Computed values

Q: What does rev-vdW-DF2 give for inward migration of hydrogen at the stepped (211) surface of rhodium (15.5 at./nm² of adsorbed H (11 per simulation cell), surface-to-subsurface migration of the weakest-bound atom between its most stable sites, final depth up to 2.15 Å, others as surface spectators) (remark: not checked against measurements)?
A: The Ea (overall, without ZPE) is 0.73 eV, the ZPE correction to the activation energy is 0.03 eV and the frequency factor at 300 °C is 8.6e+12 s⁻¹.

Q: What does DFT-r2SCAN give for the Y-vacancy pair (Y_{Al}–v_{O}) in sapphire (Al2O3) (total spin moment of 1 μB in the -1 charge state and 0 μB in the -2 charge state) (remark: the spin is unsure)?
A: The ΔQ (-1/-2) is 1.55 amu^½ Å and the largest single-atom relaxation between charge states -1 and -2 is 0.18 Å.

Q: What does LAK on r2SCAN geometries give for Zn2SnO4 (P4122) with Ti on 25% of the Sn sites (3.1×10²¹ cm⁻³) (periodic array of neutral dopants, at the undoped r2SCAN lattice, no spin-orbit coupling) (remark: not checked against measurements)?
A: The shift of the lowest VBM sublevel (doped − undoped) is -0.008 eV, the SW of the lowest VBM sublevel is 67 %, the energy shift upon doping of the second-lowest component of the split valence band maximum is 0.039 eV and the weight of the second-lowest split VBM level in the spectral function is 29 %.

Task: estimate the RPBE at r2SCAN's lattice result for the Zn-H pair (Zn_{Cu}–H_{i}) in cuprite (Cu2O) (net charge 0, C1 with pseudo-Cs symmetry) (remark: the structure may be metastable in r2SCAN).
Answer: length of the defect's H-Zn bond 1.607 Å

Q: What does HSE06 on r2SCAN geometries give for an O atom (bonded to 3 Ga; 2.62 Å from the defect) at interstitial H (charge +1; as a hydroxyl; nearest metals Ga at 2.3 Å, Ga at 2.5 Å, Zn at 2.6 Å, Ga at 2.6 Å and Zn at 3.1 Å) in amorphous Ga-Zn oxide (Ga:Zn = 5:1) (remark: such values missed their lab check; a learned potential made the glass)?
A: The nuclear quadrupole coupling constant C_Q of ¹⁷O is 6.59 MHz.

Q: What does PBE0-D3(BJ)/SMD//B3LYP-D4 with no outer waters give for the aqueous conversion of [Ta(C3H2O4)(C3H3O4)(OH)3]⁻ (distorted octahedral, singlet, ligand bound by 3 carboxyl O, protonated at carboxyl O) to [Ta(C3H2O4)2(OH)2]⁻ (octahedral, singlet, ligand bound by 4 carboxyl O) (balanced by liquid water; ligand, in any protonation state: malonate) (remark: not checked against measurements)?
A: The standard-state Gibbs free energy change (25 °C) is -15.3 kJ/mol.

Q: What does PBEsol on HSE06 geometries give for Li on Al's site next to S on N's site in wurtzite AlN (space group P63mc) (charge +2, spin 3/2, about C3v symmetry, nucleus: Li with 4 N at 2.05 to 2.19 Å, 1 S at 2.30 Å and 3 Al at 2.58 Å, part of the defect, 2.05 Å from the atom with the most spin) (remark: the ground state is unsure)?
A: The contact hyperfine coupling to the lithium-7 nucleus is 5.20 MHz, the anisotropic ⁷Li hyperfine constant b (A∥ = a + 2b) is -1.35 MHz, the nuclear quadrupole coupling constant of lithium-7 is -0.05 MHz and the atomic spin population (Voronoi partitioning) is 0.082 electrons.

Q: What does DFT-r2SCAN give for an O atom (bonded to 2 In and 2 Zn; 2.10 Å from the defect) at an O vacancy holding two H (charge 0; as two H on metals; the missing O was bonded to 3 In and 1 Zn; nearest metals In at 1.7 Å, Zn at 2.3 Å, In at 2.4 Å, In at 2.7 Å and In at 3.6 Å) in amorphous In-Zn mixed oxide with a molar In-to-Zn ratio of 1:3 (remark: not checked against measurements; a learned potential made the glass; with the core hole its sign may differ)?
A: The O 1s XPS binding energy shift (initial-state approximation) referenced to the mean of all O sites in the defect-free film is 0.04 eV and the O 1s binding energy shift in the initial-state approximation, relative to the same atom without the defect is 0.28 eV.

Task: estimate the LAK on r2SCAN geometries result for an O atom (bonded to 3 In; 3.20 Å from the defect) at an O vacancy (charge +2; the missing O was bonded to 4 In; nearest metals In at 2.2 Å, In at 2.5 Å, In at 2.5 Å, In at 2.6 Å and In at 3.1 Å) in amorphous phase of In-Ga-Zn-O with 4:1:1 cation stoichiometry (remark: such values missed their lab check; a learned potential made the glass).
Answer: nuclear quadrupole coupling constant C_Q of ¹⁷O 3.71 MHz

Q: What does transition-state theory with Eckart tunneling on PW6B95-D3(BJ)//ωB97X-D3(BJ) give for the gas-phase protolysis RuO(NH2)F3 + NH3 → RuO(NH2)2F2 + HF (remark: the same calculation in ωB97M-V missed its lab check on rates; overstated, as the saddle lies below the reactants)?
A: The decadic logarithm of the reaction rate constant in cm³ per molecule per second at 100 °C in the high-pressure limit is -12.2, the decadic logarithm of the reaction rate constant in cm³ per molecule per second at 200 °C in the high-pressure limit is -12.6, the decadic logarithm of the reaction rate constant in cm³ per molecule per second at 300 °C in the high-pressure limit is -12.8 and the decadic logarithm of the reaction rate constant in cm³ per molecule per second at 400 °C in the high-pressure limit is -12.9.

Q: What does LAK on r2SCAN geometries give for Te-substituted InGaZnO4 (R3m, 11.1% of the Ga sublattice, 1.4×10²¹ cm⁻³) (periodically doped crystal, Ga and Zn segregated by layer, neutral dopants in a Cs configuration, cell held at the pristine r2SCAN size and shape, no spin-orbit interaction) (remark: not checked against measurements; another form is close in energy, and other methods may prefer it)?
A: The calculated eigenvalue gap between occupied and empty bands of the doped system on the k-mesh used is 0.873 eV.

Q: What does DFT-r2SCAN give for O on C's site next to interstitial H in 3C-SiC (space group F-43m) (3C polytype, charge +1, C2v symmetry, local vibrational mode: the 2nd highest of 3)?
A: The kinetic energy distribution (KED) fraction for the H atom in the defect is 0.91, the kinetic energy distribution (KED) fraction for the O atom in the defect is 0.07 and the angle between ⟨100⟩ and the displacement of the defect H atom is 1 deg.

Task: estimate the HSE06 on r2SCAN geometries result for an O atom (bonded to 3 In and 1 Ga; 3.14 Å from the defect) at interstitial H (charge -1; as a hydroxyl; nearest metals In at 2.5 Å, Ga at 2.6 Å, In at 2.6 Å, In at 2.7 Å and In at 3.3 Å) in amorphous In-Ga oxide (In:Ga = 2:1) (remark: such values missed their lab check; a learned potential made the glass; metals trap two of the electrons, and in HSE06 such forms are almost never as stable as charge +1).
Answer: nuclear quadrupole coupling constant C_Q of ¹⁷O -1.60 MHz

Task: estimate the HSE06 on r2SCAN geometries result for an O atom (bonded to 3 Ga; 3.72 Å from the defect) at interstitial H (charge +1; as a hydroxyl; nearest metals Ga at 2.4 Å, Ga at 2.7 Å, Ga at 3.1 Å, Ga at 3.3 Å and Ga at 3.3 Å) in non-crystalline Ga2O3 (remark: such values missed their lab check; a learned potential made the glass).
Answer: nuclear quadrupole coupling constant C_Q of ¹⁷O 5.58 MHz

Q: What does harmonic transition-state theory on RPBE//rev-vdW-DF2 give for the formation of Co(CH2CHCH)(CO)3* and H* from Co(CH2CHCH2)(CO)3* on the Co/Si-terminated CoSi(100) slab with Co preadsorbed at an areal density of 20.5 nm⁻² (cell cross-section 1.56 nm^2) (remark: may include the slab's own magnetism; an adsorbed state may be short-lived; it may split as it lands; DFT didn't follow the whole path; may be too fast, as any rise to the separated fragments isn't counted)?
A: The log₁₀ of the forward rate constant kf (s⁻¹) at 200 °C is 3.8, the log₁₀ of the forward rate constant kf (s⁻¹) at 300 °C is 5.5 and the log₁₀ of the forward rate constant kf (s⁻¹) at 400 °C is 6.7.

Q: What does r2SCAN+rVV10 give for layered hexagonal (held flat) Al0.75Sc0.25N with Ca on 8.33% of the cation sites and Zr on 8.33% of the cation sites (stress-free, one quasi-random Al28Sc12Zr4Ca4N48 cell)?
A: The effective coordination number of Ca is 4.9, the mean bond length around Ca is 2.272 Å, the effective coordination number of N is 4.3 and the mean bond length around N is 2.035 Å.